r2SCAN+rVV10 gives Sn2OF2 (Amm2) a net moment of 0.00 μB per atom. r2SCAN+rVV10 gives Rb2PtH3I3 (No. 157) a net moment of 0.00 μB per atom. HSE06 predicts that Tl2GeTeO6 (No. 146) has a net moment of 0.00 μB per atom. r2SCAN+rVV10 predicts that Tl2PdSe2 (No. 55) has a net moment of 0.00 μB per atom. r2SCAN+rVV10 gives MgBeCl4 (No. 63) a net moment of 0.00 μB per atom. PBEsol gives CsRb(BF4)F (P3m1) a net moment of 0.00 μB per atom. r2SCAN gives Rh2BeH2 (No. 139) a net moment of 0.00 μB per atom. r2SCAN+D4 predicts that HfSe2S (P21/m) has a net moment of 0.00 μB per atom.